Relaxed structures from a DFT study of In on Hf's site near the interface of amorphous HfO2 on amorphous In2O3

They can include metastable forms and reference structures, such as a clean host or a free molecule. Learned potentials proposed many of the starting structures, and made any amorphous part.

A periodic cell (Hf39In53O158, charge +1), relaxed in r2SCAN:
250
Lattice="11 0 0 0 11 0 0 0 26.2338" pbc="T T T"
O 10.886 9.451 0.038
Hf 7.704 8.11 0.231
Hf 5.5 5.483 0.286
O 9.511 7.101 0.286
O 5.844 9.454 0.267
O 10.966 4.539 0.435
O 3.821 6.465 0.515
O 1.053 0.802 0.595
In 9.82 0.191 0.665
In 1.754 5.687 0.713
O 7.727 0.839 0.772
O 2.71 3.672 0.994
O 2.798 9.681 1.132
In 5.721 0.334 1.398
In 0.76 2.862 1.387
In 4.308 8.283 1.438
O 3.783 1.274 1.596
O 6.439 7.197 1.64
O 8.663 9.306 1.68
O 9.898 1.966 1.893
In 10.716 8.335 1.935
In 7.929 2.857 2.05
O 5.547 4.614 2.067
O 1.522 7.309 2.131
In 2.129 0.149 2.467
O 6.097 2.021 2.641
In 4.182 3.073 2.698
O 1.028 4.803 2.882
O 8.233 4.725 3.02
O 0.184 10.206 3.088
O 5.609 10.162 3.23
O 1.377 1.967 3.283
In 7.468 9.177 3.342
In 6.463 5.937 3.432
O 4.254 7.491 3.421
In 10.137 5.333 3.591
In 2.357 6.463 3.831
O 10.035 7.449 3.756
In 10.29 1.427 3.913
O 8.251 1.998 4.097
O 3.502 4.516 4.176
O 7.162 7.559 4.493
O 2.678 10.563 4.502
In 6.338 0.953 4.566
O 4.345 2 4.646
In 1.575 3.619 4.648
O 10.434 3.434 4.735
In 4.235 9.051 4.86
O 7.893 10.434 4.933
In 0.794 9.601 5.053
O 2.24 8.065 5.317
O 6.405 5.008 5.399
In 8.29 3.594 5.497
O 1.29 5.593 5.579
In 8.957 7.521 5.647
O 10.715 0.485 5.699
O 9.228 5.49 5.666
In 4.792 3.715 5.814
In 3.203 0.879 6.122
O 6.687 2.396 6.215
O 5.103 10.687 6.153
O 1.837 2.573 6.436
O 10.361 8.902 6.473
O 4.623 7.904 6.643
In 8.994 10.562 6.654
In 10.765 4.956 7.003
In 2.634 6.742 7.016
In 6.028 6.33 7.129
O 4.18 5.191 7.244
O 7.578 7.9 7.176
O 9.648 3.12 7.422
In 0.327 1.607 7.524
O 4.209 2.325 7.471
O 1.88 10.893 7.582
In 6.009 1.36 7.862
In 5.746 9.318 7.86
O 7.418 10.767 8.073
O 1.564 5.041 8.151
O 10.075 6.485 8.28
O 10.13 0.119 8.391
In 2.965 3.617 8.523
O 7.288 5.147 8.581
O 1.699 7.721 8.59
In 0.373 9.292 8.567
O 4.729 10.921 8.987
In 8.266 7.18 9.078
O 5.96 7.636 9.11
In 8.706 3.506 9.326
O 1.51 2.171 9.354
In 2.676 0.334 9.545
O 6.646 2.378 9.591
In 0.676 6.108 9.699
O 9.571 8.869 9.687
O 10.437 4.406 9.997
In 8.646 10.82 9.977
O 4.04 4.182 10.179
In 6.033 4.486 10.156
O 1.342 10.018 10.442
O 9.359 1.823 10.633
In 5.627 0.79 10.826
O 6.718 9.996 10.843
In 0.379 2.929 11.073
O 3.644 1.103 11.248
O 7.929 7.322 11.179
O 3.581 7.464 11.221
In 5.694 8.013 11.158
O 7.83 4.274 11.281
O 0.464 7.184 11.449
O 1.661 4.747 11.568
O 5.733 5.901 11.726
In 9.692 8.304 11.804
In 2.003 8.624 11.843
In 3.641 5.454 11.906
O 9.057 10.329 12.052
In 8.286 2.604 12.409
O 6.731 1.214 12.494
O 1.031 1.686 12.75
In 7.683 5.875 12.718
In 3.151 2.179 12.928
O 10.223 3.695 12.872
In 0.204 5.546 12.95
O 4.381 3.771 13.113
In 10.559 0.101 13.226
O 5.838 8.717 13.183
In 7.219 10.286 13.208
O 0.206 9.135 13.284
O 9.498 6.829 13.403
O 3.11 9.072 13.551
O 9.265 1.584 14.013
O 7.172 3.541 14.138
O 3.993 6.193 14.139
O 3.825 0.93 14.412
O 1.445 4.121 14.373
Hf 0.086 2.74 14.633
O 6.722 6.096 14.552
O 0.835 6.671 14.631
Hf 4.556 8.164 14.701
O 8.724 9.315 14.687
Hf 5.388 4.431 14.754
In 2.299 10.522 14.763
O 0.541 0.646 15.113
Hf 10.445 8.14 15.1
O 6.868 0.371 15.15
Hf 2.411 5.719 15.453
Hf 7.894 2.259 15.582
O 9.608 3.689 15.619
O 1.172 9.03 15.751
O 3.583 4.062 15.851
O 6.204 8.484 15.858
O 3.857 9.805 16.084
Hf 4.981 0.61 16.18
O 5.861 2.632 16.231
O 9.26 6.574 16.264
Hf 7.17 6.872 16.43
O 3.334 7.3 16.352
Hf 8.044 10.086 16.497
O 9.067 0.881 16.596
O 5.711 5.403 16.674
O 0.758 2.477 16.785
O 3.169 1.396 16.933
O 10.067 9.502 16.917
Hf 10.991 0.615 17.247
Hf 9.371 4.772 17.282
O 1.658 5.207 17.308
Hf 2.527 3.354 17.436
Hf 2.297 8.687 17.376
O 8.016 3.241 17.464
O 6.283 10.684 17.515
O 7.883 8.373 17.766
O 4.026 0.887 18.014
Hf 6.201 3.994 17.961
O 0.676 7.57 18.124
O 1.51 10.556 18.067
O 7.644 5.619 18.217
O 4.323 3.452 18.452
O 10.557 4.528 18.818
Hf 9.913 8.611 18.823
O 8.526 10.406 18.806
O 10.524 1.407 19.136
O 3.148 8.778 19.246
Hf 6.61 9.615 19.165
Hf 1.15 5.89 19.316
O 5.848 7.759 19.392
O 2.006 3.473 19.476
In 2.982 10.904 19.645
O 3.11 5.957 19.689
O 9.062 7.154 19.889
O 6.12 4.384 20.029
O 5.045 10.507 20.092
Hf 0.128 3.036 20.242
Hf 7.155 6.331 20.207
O 10.462 9.802 20.322
Hf 9.051 0.515 20.453
Hf 4.036 3.534 20.459
Hf 4.017 7.457 20.537
O 7.239 1.69 20.6
O 0.501 7.364 20.643
O 3.632 1.609 20.852
O 7.331 10.158 21.059
O 0.307 4.903 21.189
O 9.523 2.454 21.338
O 8.44 5.062 21.28
O 1.83 10.679 21.39
O 5.514 6.526 21.537
Hf 5.698 0.684 21.61
Hf 7.446 3.406 21.817
Hf 0.857 8.993 21.803
O 3.171 4.559 21.937
Hf 9.874 6.493 21.86
O 1.046 2.432 22.018
O 7.822 7.526 21.986
O 5.382 2.788 22.104
O 2.806 7.929 22.082
O 9.377 0.08 22.41
O 10.015 8.466 22.68
O 4.257 10.887 22.778
Hf 2.483 1.026 22.884
Hf 8.073 9.497 22.901
Hf 1.319 4.415 23.054
O 6.492 4.697 23.212
O 0.609 6.414 23.234
Hf 10.236 1.738 23.339
Hf 6.563 6.713 23.406
O 6.796 0.245 23.495
O 8.203 2.68 23.501
Hf 4.454 4.347 23.569
O 6.193 8.755 23.655
O 2.998 2.785 23.843
O 0.827 0.587 23.928
O 9.145 6.243 23.899
O 1.172 8.975 23.875
O 10.73 3.638 24.014
O 4.622 6.369 24.016
Hf 2.658 7.257 24.085
O 2.541 5.188 24.456
Hf 5.05 10.24 24.557
Hf 10.476 7.816 24.729
O 8.598 8.977 24.833
O 3.166 0.398 24.908
O 3.539 8.873 24.957
O 9.368 1.079 25.058
Hf 7.445 1.746 25.134
In 9.388 4.739 25.357
O 4.986 3.846 25.48
O 6.914 6.494 25.454
O 5.511 1.089 25.573
O 1.259 7.261 25.636
Hf 1.784 10.09 25.583
In 3.57 2.23 25.885
O 7.857 3.54 26.184

A periodic cell (Hf39In53O158, net moment 1 μB), relaxed in r2SCAN:
250
Lattice="11 0 0 0 11 0 0 0 26.2338" pbc="T T T"
O 10.884 9.444 0.027
Hf 7.699 8.105 0.233
O 5.849 9.453 0.247
Hf 5.483 5.498 0.276
O 9.508 7.084 0.267
O 10.974 4.534 0.416
O 3.804 6.482 0.496
O 1.049 0.8 0.585
In 9.822 0.188 0.67
In 1.746 5.691 0.738
O 7.73 0.822 0.76
O 2.708 3.674 0.985
O 2.798 9.687 1.122
In 5.723 0.334 1.391
In 0.756 2.863 1.383
In 4.306 8.289 1.449
O 3.783 1.275 1.587
O 6.412 7.197 1.616
O 8.665 9.29 1.673
O 9.888 1.972 1.887
In 10.721 8.342 1.942
In 7.926 2.884 2.047
O 5.537 4.622 2.05
O 1.533 7.326 2.132
In 2.128 0.153 2.466
O 6.1 2.027 2.619
In 4.184 3.077 2.692
O 1.025 4.814 2.868
O 8.24 4.786 2.924
O 0.176 10.217 3.071
O 5.603 10.159 3.209
O 1.369 1.973 3.272
In 7.473 9.201 3.347
In 6.463 5.944 3.422
O 4.258 7.487 3.424
In 10.126 5.337 3.584
In 2.356 6.474 3.84
O 10.056 7.456 3.762
In 10.274 1.444 3.915
O 8.24 2.056 4.095
O 3.502 4.519 4.168
O 7.172 7.568 4.476
O 2.674 10.57 4.492
In 6.335 0.974 4.562
O 4.35 2.005 4.637
In 1.579 3.623 4.639
O 10.438 3.449 4.734
In 4.231 9.055 4.861
O 7.904 10.481 4.912
In 0.787 9.612 5.048
O 2.237 8.077 5.319
O 6.411 5.007 5.387
In 8.293 3.593 5.553
O 1.3 5.597 5.576
In 8.961 7.529 5.647
O 10.709 0.497 5.695
O 9.222 5.496 5.652
In 4.79 3.719 5.813
In 3.205 0.88 6.121
O 5.101 10.684 6.146
O 6.682 2.396 6.228
O 1.841 2.578 6.427
O 10.358 8.915 6.476
O 4.618 7.9 6.644
In 8.987 10.569 6.657
In 10.774 4.966 6.983
In 2.64 6.753 7.021
In 6.03 6.33 7.124
O 4.181 5.19 7.248
O 7.571 7.909 7.167
O 9.65 3.137 7.428
In 0.33 1.617 7.521
O 4.208 2.324 7.472
O 1.875 10.899 7.586
In 6.009 1.365 7.879
In 5.739 9.32 7.858
O 7.415 10.766 8.085
O 1.56 5.048 8.156
O 10.064 6.484 8.264
O 10.127 0.135 8.395
In 2.968 3.626 8.522
O 7.294 5.151 8.583
O 1.698 7.734 8.595
In 0.378 9.314 8.559
O 4.727 10.921 8.998
In 8.26 7.193 9.072
O 5.966 7.64 9.114
In 8.717 3.522 9.338
O 1.51 2.183 9.358
In 2.676 0.344 9.55
O 6.647 2.383 9.609
In 0.658 6.131 9.683
O 9.577 8.871 9.687
O 10.432 4.436 10.042
In 8.647 10.828 9.978
O 4.041 4.185 10.185
In 6.036 4.49 10.156
O 1.332 10.034 10.456
O 9.372 1.833 10.649
In 5.626 0.798 10.836
O 6.714 9.998 10.873
In 0.387 2.935 11.077
O 7.933 7.33 11.182
O 3.586 7.466 11.224
In 5.695 8.019 11.16
O 3.641 1.099 11.266
O 7.829 4.279 11.299
O 0.476 7.18 11.455
O 1.676 4.724 11.609
O 5.735 5.906 11.731
In 9.701 8.305 11.797
In 2.01 8.63 11.832
In 3.646 5.455 11.905
O 9.06 10.329 12.054
In 8.288 2.605 12.417
O 6.731 1.218 12.51
In 7.686 5.886 12.716
O 1.032 1.689 12.763
In 3.151 2.188 12.933
O 10.224 3.694 12.894
In 0.206 5.544 12.948
O 4.393 3.772 13.122
In 10.571 0.111 13.203
O 5.839 8.708 13.198
In 7.218 10.282 13.2
O 0.202 9.138 13.294
O 9.505 6.833 13.407
O 3.108 9.065 13.555
O 9.264 1.575 14.022
O 3.997 6.191 14.148
O 7.174 3.536 14.156
O 3.822 0.931 14.421
O 1.449 4.11 14.401
Hf 0.085 2.735 14.638
O 6.729 6.093 14.557
O 0.835 6.663 14.638
Hf 4.556 8.159 14.704
O 8.709 9.295 14.697
Hf 5.393 4.429 14.757
In 2.296 10.518 14.758
O 0.539 0.639 15.119
Hf 10.445 8.138 15.093
O 6.866 0.364 15.157
Hf 2.413 5.713 15.456
Hf 7.894 2.249 15.588
O 9.607 3.678 15.632
O 1.174 9.025 15.756
O 3.591 4.06 15.86
O 6.194 8.474 15.876
O 3.852 9.802 16.09
Hf 4.979 0.605 16.182
O 5.861 2.621 16.243
O 9.262 6.565 16.27
Hf 7.171 6.866 16.432
O 3.334 7.292 16.363
Hf 8.043 10.078 16.497
O 9.067 0.872 16.605
O 5.713 5.399 16.679
O 0.759 2.469 16.797
O 3.17 1.39 16.942
O 10.068 9.495 16.916
Hf 10.994 0.605 17.244
Hf 9.37 4.766 17.285
O 1.659 5.203 17.312
Hf 2.526 3.349 17.435
Hf 2.3 8.683 17.376
O 8.016 3.232 17.473
O 6.282 10.675 17.519
O 7.886 8.365 17.771
O 4.03 0.88 18.02
Hf 6.2 3.986 17.962
O 0.678 7.565 18.129
O 1.509 10.55 18.074
O 7.643 5.613 18.22
O 4.323 3.445 18.454
O 10.559 4.521 18.819
Hf 9.914 8.605 18.82
O 8.526 10.398 18.806
O 10.526 1.398 19.138
Hf 6.611 9.606 19.165
Hf 1.152 5.885 19.316
O 3.147 8.771 19.251
O 5.847 7.751 19.393
O 2.008 3.466 19.476
In 2.983 10.895 19.647
O 3.111 5.954 19.688
O 9.068 7.143 19.885
O 6.12 4.376 20.03
O 5.046 10.497 20.093
Hf 0.13 3.028 20.239
Hf 7.156 6.324 20.207
O 10.462 9.793 20.322
Hf 9.054 0.508 20.451
Hf 4.037 3.522 20.459
Hf 4.019 7.449 20.542
O 7.239 1.681 20.593
O 0.507 7.356 20.647
O 3.626 1.6 20.853
O 7.332 10.151 21.056
O 0.309 4.897 21.186
O 9.522 2.45 21.332
O 8.443 5.054 21.275
O 1.83 10.67 21.391
O 5.516 6.518 21.538
Hf 5.703 0.672 21.611
Hf 7.446 3.397 21.81
Hf 0.859 8.984 21.806
O 3.172 4.552 21.93
Hf 9.875 6.486 21.858
O 1.045 2.426 22.015
O 7.823 7.522 21.975
O 5.384 2.775 22.099
O 2.808 7.916 22.088
O 9.378 0.075 22.407
O 10.016 8.462 22.678
O 4.257 10.88 22.772
Hf 2.486 1.021 22.882
Hf 8.073 9.491 22.899
Hf 1.316 4.41 23.051
O 6.494 4.688 23.201
O 0.597 6.405 23.237
Hf 10.234 1.735 23.338
Hf 6.58 6.702 23.407
O 6.796 0.231 23.488
O 8.198 2.66 23.488
Hf 4.455 4.345 23.566
O 6.192 8.745 23.642
O 2.997 2.782 23.837
O 0.827 0.582 23.922
O 9.126 6.24 23.883
O 1.174 8.967 23.876
O 10.72 3.639 24.003
O 4.636 6.362 24.027
Hf 2.663 7.252 24.097
O 2.549 5.184 24.438
Hf 5.054 10.232 24.556
Hf 10.475 7.812 24.729
O 8.591 8.968 24.828
O 3.167 0.397 24.901
O 3.54 8.874 24.951
O 9.375 1.073 25.055
Hf 7.449 1.741 25.136
In 9.383 4.755 25.364
O 4.986 3.846 25.473
O 6.925 6.479 25.45
O 5.512 1.088 25.562
O 1.256 7.246 25.633
Hf 1.782 10.094 25.581
In 3.573 2.231 25.882
O 7.863 3.528 26.167

A periodic cell (Hf39In53O158, charge +1), relaxed in r2SCAN:
250
Lattice="11 0 0 0 11 0 0 0 26.2338" pbc="T T T"
O 10.857 9.481 0.005
Hf 7.711 8.122 0.191
Hf 5.609 5.444 0.294
O 9.51 7.129 0.256
O 5.821 9.467 0.28
O 10.978 4.56 0.384
In 1.812 5.667 0.502
O 3.909 6.413 0.473
O 1.003 0.818 0.622
In 9.808 0.232 0.677
O 7.698 0.905 0.777
O 2.693 3.676 0.994
O 2.757 9.656 1.136
In 4.282 8.262 1.348
In 5.691 0.347 1.404
In 0.725 2.905 1.422
O 3.747 1.276 1.602
O 6.494 7.14 1.579
O 8.649 9.357 1.629
O 9.861 2.012 1.941
In 10.733 8.309 1.865
O 1.513 7.193 2.021
In 7.877 2.872 2.055
O 5.571 4.588 2.084
In 2.087 0.149 2.465
O 6.064 2.01 2.672
In 4.171 3.07 2.695
O 0.936 4.709 2.895
O 0.187 10.142 3.05
O 8.161 4.7 3.161
O 5.587 10.184 3.245
O 1.313 1.946 3.316
In 7.481 9.262 3.298
In 6.308 6.034 3.438
O 4.291 7.459 3.356
In 10.105 5.358 3.59
In 2.353 6.424 3.731
O 10.001 7.461 3.691
In 10.24 1.493 3.983
O 8.203 2.017 4.118
O 3.476 4.533 4.136
O 7.105 7.647 4.434
O 2.652 10.579 4.52
In 6.298 0.967 4.618
In 1.569 3.598 4.64
O 4.301 2.03 4.664
In 4.226 9.061 4.804
O 10.389 3.476 4.893
O 7.886 10.459 4.939
In 0.759 9.587 5.017
O 2.232 8.049 5.186
In 8.115 3.745 5.335
O 6.306 5.101 5.398
O 1.272 5.608 5.511
In 8.879 7.585 5.568
O 10.7 0.483 5.72
O 9.173 5.564 5.665
In 4.743 3.738 5.829
O 5.07 10.708 6.141
In 3.183 0.889 6.157
O 6.65 2.471 6.239
O 1.821 2.587 6.442
O 10.325 8.888 6.447
O 4.568 7.952 6.624
In 8.971 10.567 6.676
In 10.755 4.872 6.847
In 2.594 6.753 6.904
O 7.552 7.938 7.145
O 4.103 5.232 7.206
In 5.949 6.38 7.195
O 4.188 2.367 7.493
In 0.313 1.642 7.575
O 1.867 10.947 7.65
O 9.786 3.168 7.664
In 5.668 9.421 7.852
In 6.02 1.486 7.97
O 1.483 5.04 8.107
O 7.386 10.834 8.084
O 10.096 0.14 8.413
O 1.55 7.733 8.399
In 2.933 3.671 8.54
O 9.811 6.027 8.467
O 7.185 5.201 8.616
In 0.42 9.432 8.56
O 4.693 10.995 9.034
In 8.184 7.274 9.055
O 5.922 7.743 9.083
O 1.505 2.204 9.391
In 9.012 4.02 9.434
In 0.614 6.224 9.559
O 9.629 8.822 9.62
In 2.692 0.411 9.651
O 6.489 2.349 9.778
In 8.613 10.908 9.993
O 4.028 4.358 10.11
In 6.054 4.409 10.213
O 1.401 9.985 10.429
O 9.402 1.938 10.622
O 10.695 4.601 10.562
O 6.664 10.054 10.873
In 5.524 0.845 10.984
In 5.682 8.04 11.148
In 0.414 2.74 11.184
O 3.593 7.442 11.22
O 7.933 7.387 11.158
O 7.919 4.337 11.3
O 3.55 1.189 11.429
O 0.611 7.098 11.422
O 5.78 5.924 11.699
In 9.773 8.264 11.725
In 3.713 5.441 11.95
In 2.045 8.622 11.872
O 1.946 4.257 12.021
O 9.076 10.281 11.978
In 8.334 2.619 12.424
O 6.798 1.212 12.547
In 7.674 5.957 12.724
In 0.211 5.411 12.779
O 0.955 1.476 12.852
O 10.276 3.578 13.023
In 2.984 2.456 13.086
O 4.61 3.721 13.089
O 5.876 8.662 13.186
O 0.235 9.028 13.225
In 7.233 10.259 13.184
O 9.551 6.79 13.322
In 10.436 10.945 13.369
O 3.191 9.12 13.537
O 9.203 1.497 14.046
O 3.99 6.139 14.12
O 7.27 3.549 14.194
O 1.616 3.787 14.561
O 6.713 6.112 14.562
O 0.823 6.426 14.587
O 8.801 9.328 14.62
O 3.625 1.128 14.671
Hf 0.105 2.582 14.701
Hf 4.582 8.115 14.699
In 2.272 10.516 14.732
Hf 5.467 4.385 14.764
Hf 10.481 7.995 15.047
O 6.814 0.301 15.168
O 0.452 0.489 15.193
Hf 2.438 5.569 15.467
Hf 7.883 2.184 15.598
O 1.209 8.882 15.642
O 9.684 3.554 15.712
O 6.239 8.47 15.848
O 3.709 3.969 15.878
O 3.84 9.776 16.073
Hf 4.916 0.606 16.248
O 9.242 6.51 16.211
O 5.893 2.573 16.275
O 3.371 7.204 16.321
Hf 7.168 6.837 16.471
Hf 8.025 10.014 16.453
O 9.011 0.803 16.609
O 5.762 5.361 16.7
O 0.889 2.255 16.863
O 10.072 9.408 16.872
Hf 10.909 0.52 17.288
Hf 9.387 4.724 17.276
O 1.759 5.047 17.321
Hf 2.323 8.602 17.298
Hf 2.659 3.127 17.406
O 8.046 3.185 17.495
O 3.556 1.19 17.635
O 6.235 10.633 17.56
O 7.926 8.344 17.743
Hf 6.258 3.969 17.993
O 0.717 7.467 18.029
O 1.412 10.421 18.009
O 7.699 5.575 18.238
O 4.39 3.48 18.492
O 10.587 4.5 18.793
Hf 10.008 8.58 18.819
O 8.577 10.367 18.773
O 10.516 1.411 19.149
O 3.2 8.908 19.117
Hf 6.707 9.503 19.146
O 5.894 7.633 19.168
Hf 1.229 5.843 19.254
In 2.89 0.067 19.422
O 2.051 3.421 19.471
O 3.136 6.047 19.646
O 9.015 7.224 19.888
O 5.059 10.622 19.853
O 6.155 4.384 20.078
Hf 0.145 3.043 20.212
Hf 7.148 6.327 20.193
O 10.494 9.849 20.292
Hf 9.048 0.531 20.441
Hf 4.058 3.547 20.46
O 0.459 7.418 20.518
Hf 4.058 7.615 20.453
O 7.216 1.728 20.608
O 3.737 1.589 20.745
O 5.073 9.565 20.886
O 7.413 10.225 21.003
O 0.34 4.926 21.154
O 9.523 2.479 21.335
O 8.478 5.083 21.268
O 1.876 10.739 21.305
O 5.512 6.635 21.461
Hf 5.696 0.696 21.614
Hf 0.879 9.044 21.72
Hf 7.446 3.444 21.802
Hf 9.896 6.525 21.805
O 3.173 4.582 21.932
O 1.054 2.456 22.002
O 7.812 7.559 21.991
O 2.773 7.979 21.988
O 5.375 2.791 22.15
O 9.386 0.109 22.405
O 10.027 8.498 22.624
O 4.241 0.066 22.854
Hf 2.428 1.053 22.879
Hf 8.081 9.524 22.867
Hf 1.324 4.438 23.02
O 0.673 6.474 23.149
O 6.461 4.768 23.152
Hf 10.21 1.778 23.334
Hf 6.473 6.792 23.349
O 6.797 0.298 23.475
O 8.193 2.759 23.524
Hf 4.448 4.358 23.558
O 6.175 8.828 23.641
O 2.965 2.815 23.838
O 1.175 9.046 23.803
O 0.791 0.627 23.93
O 9.245 6.272 23.879
O 4.546 6.41 23.887
O 10.732 3.675 23.98
Hf 2.633 7.304 23.971
O 2.5 5.226 24.483
Hf 5.024 10.285 24.556
Hf 10.477 7.861 24.665
O 8.6 8.999 24.791
O 3.531 8.891 24.92
O 3.113 0.415 24.957
O 9.338 1.137 25.07
Hf 7.416 1.793 25.127
In 9.386 4.759 25.32
O 6.9 6.535 25.373
O 4.988 3.853 25.461
O 5.491 1.109 25.581
O 1.275 7.357 25.576
Hf 1.76 10.073 25.575
In 3.539 2.248 25.879
O 7.8 3.632 26.203

A periodic cell (Hf39In53O158, charge +1), relaxed in r2SCAN:
250
Lattice="11 0 0 0 11 0 0 0 26.2338" pbc="T T T"
O 10.883 9.476 0.002
Hf 7.716 8.115 0.207
Hf 5.537 5.475 0.265
O 9.524 7.142 0.289
O 5.839 9.473 0.268
O 10.948 4.551 0.389
O 3.848 6.44 0.502
O 1.032 0.827 0.587
In 1.775 5.66 0.574
In 9.82 0.209 0.687
O 7.707 0.868 0.779
O 2.681 3.666 0.989
O 2.77 9.675 1.129
In 5.69 0.351 1.394
In 0.717 2.891 1.4
In 4.294 8.283 1.366
O 3.748 1.279 1.593
O 6.433 7.186 1.584
O 8.653 9.348 1.648
O 9.861 1.994 1.931
In 10.723 8.318 1.876
In 7.878 2.871 2.036
O 5.553 4.611 2.054
O 1.503 7.228 2.052
In 2.087 0.157 2.456
O 6.062 2.022 2.658
In 4.169 3.085 2.674
O 0.936 4.734 2.871
O 0.172 10.17 3.04
O 8.15 4.708 3.142
O 5.567 10.194 3.238
O 1.306 1.955 3.301
In 7.458 9.273 3.301
In 6.294 6.04 3.422
O 4.276 7.477 3.38
In 10.094 5.365 3.571
O 10.016 7.468 3.711
In 2.348 6.451 3.751
In 10.234 1.502 3.974
O 8.196 2.031 4.112
O 3.473 4.545 4.124
O 7.11 7.642 4.421
O 2.632 10.594 4.513
In 6.283 0.985 4.611
In 1.566 3.613 4.614
O 4.291 2.044 4.651
In 4.205 9.082 4.815
O 10.389 3.492 4.868
O 7.856 10.473 4.942
In 0.737 9.603 5.012
O 2.212 8.075 5.209
In 8.1 3.754 5.326
O 6.293 5.11 5.389
O 1.276 5.617 5.508
In 8.876 7.587 5.566
O 10.673 0.493 5.714
O 9.161 5.565 5.655
In 4.727 3.752 5.823
In 3.162 0.91 6.142
O 5.045 10.723 6.141
O 6.633 2.479 6.24
O 1.797 2.602 6.421
O 10.308 8.907 6.452
O 4.552 7.967 6.633
In 8.941 10.579 6.679
In 10.75 4.882 6.829
In 2.582 6.772 6.917
O 7.541 7.95 7.132
O 4.093 5.247 7.205
In 5.94 6.396 7.183
O 4.161 2.382 7.488
In 0.286 1.657 7.553
O 9.761 3.189 7.646
O 1.842 10.965 7.632
In 5.639 9.438 7.86
In 5.992 1.498 7.975
O 1.467 5.06 8.105
O 7.359 10.844 8.091
O 10.066 0.164 8.411
O 9.794 6.056 8.44
O 1.533 7.755 8.41
In 2.92 3.694 8.542
In 0.393 9.455 8.545
O 7.167 5.21 8.613
O 4.67 0.007 9.04
In 8.171 7.303 9.045
O 5.923 7.755 9.079
O 1.471 2.23 9.369
In 8.967 4.056 9.402
In 0.586 6.239 9.55
In 2.669 0.439 9.619
O 9.609 8.852 9.621
O 6.446 2.361 9.785
In 8.574 10.922 10.008
O 4.007 4.388 10.114
In 6.031 4.421 10.213
O 1.375 10.021 10.415
O 10.643 4.625 10.544
O 9.361 1.944 10.614
O 6.624 10.063 10.876
In 5.495 0.863 11.021
In 0.334 2.752 11.133
O 7.938 7.402 11.15
In 5.683 8.072 11.146
O 3.592 7.481 11.188
O 7.896 4.351 11.296
O 3.515 1.254 11.381
O 0.595 7.12 11.412
O 5.773 5.955 11.687
In 9.772 8.285 11.723
In 2.035 8.646 11.829
O 1.922 4.325 11.947
In 3.713 5.5 11.948
O 9.042 10.271 12.004
In 8.331 2.648 12.44
O 6.863 1.198 12.503
In 7.668 5.98 12.701
O 0.898 1.524 12.801
In 0.206 5.425 12.77
In 2.889 2.577 12.938
O 10.25 3.612 13.024
O 4.58 3.748 13.081
O 5.886 8.645 13.206
O 0.26 9.074 13.235
In 7.208 10.268 13.231
O 9.552 6.815 13.32
In 10.433 10.983 13.335
O 3.174 9.092 13.515
O 9.23 1.525 14.068
O 3.99 6.152 14.128
O 4.658 0.8 14.236
O 7.257 3.507 14.206
O 1.607 3.814 14.505
O 3.279 1.209 14.623
O 6.751 6.073 14.553
O 0.831 6.418 14.567
Hf 0.102 2.597 14.703
Hf 4.557 8.123 14.708
O 8.802 9.273 14.685
In 2.164 10.373 14.73
Hf 5.471 4.354 14.766
Hf 10.45 7.949 15.04
O 6.953 0.303 15.201
O 0.447 0.487 15.185
Hf 2.438 5.566 15.473
Hf 7.916 2.186 15.634
O 9.699 3.588 15.728
O 1.16 8.802 15.706
O 3.7 3.95 15.873
O 6.184 8.45 15.879
O 3.775 9.798 16.076
Hf 4.961 0.582 16.246
O 9.273 6.526 16.223
O 5.919 2.584 16.306
O 3.36 7.212 16.332
Hf 7.179 6.844 16.439
Hf 8.08 10.038 16.503
O 9.066 0.832 16.674
O 5.759 5.376 16.688
O 0.901 2.269 16.848
O 10.096 9.457 16.954
Hf 10.974 0.514 17.31
Hf 9.396 4.738 17.305
O 1.764 5.057 17.331
Hf 2.682 3.108 17.422
Hf 2.314 8.586 17.359
O 8.066 3.211 17.529
O 6.242 10.665 17.524
O 3.563 1.212 17.611
O 7.902 8.339 17.766
Hf 6.262 3.985 17.993
O 1.504 10.428 18.035
O 0.703 7.454 18.099
O 7.681 5.617 18.234
O 4.404 3.487 18.509
O 10.597 4.481 18.817
Hf 9.972 8.562 18.834
O 8.518 10.378 18.825
O 10.536 1.366 19.178
O 3.221 8.78 19.185
Hf 6.622 9.601 19.167
Hf 1.223 5.799 19.279
In 3.049 0.017 19.44
O 5.879 7.749 19.399
O 2.053 3.427 19.474
O 3.175 5.915 19.7
O 9.086 7.135 19.903
O 5.051 10.577 20.002
O 6.183 4.392 20.074
Hf 0.17 3.002 20.236
Hf 7.184 6.325 20.222
O 10.478 9.796 20.308
Hf 9.045 0.517 20.453
Hf 4.058 3.584 20.473
Hf 4.037 7.465 20.506
O 7.254 1.703 20.606
O 0.54 7.361 20.598
O 3.698 1.627 20.805
O 7.285 10.165 21.071
O 0.35 4.884 21.178
O 9.544 2.454 21.349
O 8.479 5.065 21.306
O 1.902 10.688 21.278
O 5.521 6.533 21.534
Hf 5.676 0.709 21.566
Hf 0.902 9.015 21.739
Hf 7.469 3.417 21.822
Hf 9.93 6.491 21.837
O 1.076 2.417 22.009
O 3.184 4.591 21.972
O 7.833 7.531 21.991
O 5.391 2.803 22.125
O 2.838 7.946 22.05
O 9.37 0.075 22.402
O 10.046 8.468 22.648
Hf 2.487 1.001 22.831
O 4.276 10.882 22.755
Hf 8.077 9.494 22.889
Hf 1.345 4.401 23.052
O 6.508 4.704 23.223
O 0.666 6.414 23.204
Hf 10.242 1.726 23.336
Hf 6.546 6.728 23.387
O 6.807 0.257 23.52
O 8.222 2.706 23.525
Hf 4.477 4.326 23.58
O 6.195 8.762 23.659
O 2.997 2.772 23.823
O 1.202 8.987 23.821
O 0.834 0.563 23.884
O 9.214 6.247 23.894
O 10.751 3.617 23.999
O 4.616 6.355 24.009
Hf 2.667 7.26 24.038
O 2.524 5.185 24.506
Hf 5.053 10.255 24.544
Hf 10.489 7.831 24.692
O 8.608 8.973 24.808
O 3.159 0.384 24.883
O 3.551 8.861 24.953
O 9.371 1.078 25.065
Hf 7.437 1.726 25.119
In 9.372 4.698 25.297
O 6.943 6.494 25.422
O 4.972 3.832 25.492
O 5.49 1.098 25.575
O 1.278 7.318 25.603
Hf 1.781 10.07 25.554
In 3.528 2.219 25.87
O 7.828 3.56 26.187
